Compound	Case	Method	Quadrupole coupling constant CQ(²⁷Al) [MHz]	η	Local spin population from Voronoi analysis [electrons]	net s-electron spin within the atom's projector augmented-wave sphere [electrons]	p-orbital spin population in the atom's PAW sphere [electrons]	d-orbital spin population in the atom's PAW sphere [electrons]
AlN	Hf–Mg complex (HfAl–MgAl), charge -1, spin 1/2, about Cs symmetry, nucleus: Al with 4 N at 1.89 to 1.93 Å, 2.98 Å from the atom with the most spin, mean of 2 alike	hybrid DFT (HSE06)	-1.50	0.35	0.123	0.002	0.015	0.013